Compound; Symmetry; System; Method; Remark; Result
MgRh3B; Amm2; neutral Mg vacancy, 30-atom cell; HSE03; -; density of states within about 0.4 eV of the Fermi energy 0.582 states/eV per atom
orthorhombic La₂OSe₂ (100) surface; Cmc2₁; 6.2 Å thick film; HSE06; -; "mean NN distance 2.515 Å; film thickness t from the outermost nuclear positions 5.851 Å; smallest interatomic separation 2.144 Å"
Mg4CdTe5; R3m; -; PET-MAD-S 1.6 (machine-learned potential); -; bulk modulus K 36 GPa
monoclinic VSi₂O₆ (001) surface; C2/c; 10.0 Å thick film; PBEsol; -; E_surf 1.56 J/m2
tetragonal HfNi₇As₂; I4/mmm; neutral Hf monovacancy (V_Hf), 50-atom simulation cell; HSE06; -; density of states within about 0.4 eV of the Fermi energy 0.321 states/eV per atom
orthorhombic Ru₅Pt₃; Cmm2; neutral Pt monovacancy (V_Pt) (site 2 of 2), 32-atom simulation cell; SOGGA; -; density of states within about 0.4 eV of the Fermi energy 1.170 states/eV per atom
orthorhombic TiNbNi (010) surface; Ima2; 9.1 Å thick film; r²SCAN+rVV10; -; electron work function 3.58 eV
monoclinic Hf₂TiSnS₈; C2/m; -; r²SCAN+D3(BJ); -; mean interlayer distance 5.878 Å
Au3Cu2In; Cmmm; (010) surface, 12.9 Å film; r²SCAN+SOC; doubtful: it includes the strain energy of another functional's geometry; E_surf 0.85 J/m2
Pd2SbTe3; P-3; neutral Te interstitial, 36-atom cell, from the pure elements; PET-OMat-S (machine-learned potential); -; E_f 1.06 eV
orthorhombic Pd₈CuGe₂ (001) surface; Immm; 5.7 Å thick film; PET-OMat-S (machine-learned potential); -; E_surf 1.30 J/m2
trigonal SrSiV₂O₈; P3̄; neutral O monovacancy (v_O) (3-fold site), 36-atom simulation cell; r²SCAN; -; M_tot per cell 2 μ_B
monoclinic Ge₁₁C; C2; -; r²SCAN; doubtful; conduction-band effective mass 0.11 m0
orthorhombic Ba₂Pb; Pnma; -; r²SCAN; -; theoretical direct band gap 0.262 eV
tetragonal LaRuGe (100) surface; P4/nmm; 4.3 Å thick film; PBEsol; -; density of states within about 0.2 eV of the Fermi energy 0.987 states/eV per atom
rhombohedral Ga₃Al₂P₄Sb (112̄0) surface; R3m; 5.9 Å thick film; HSE06; -; ionization energy 5.51 eV